Calculated properties

rubidium sodium lithium oxide (RbNaLi$_2$O$_2$) (Pmn2$_1$), -1.2% uniaxial strain along [001] / PBE+D4 / effective mass of electrons 0.46 m0
CdZn3Se2Te2 (Pm), at 1.5 GPa / LDA / cell volume per atom 25 Å³/atom